Computed values

formula; symmetry; case; functional; result
CoNiSi; Pnma; -; HSE06; formation energy per atom -0.3 eV per atom
BeHg5Te6 (010) surface; Cm, monoclinic; 6.7 Å thick film; HSEsol; electron affinity χ 3.8 eV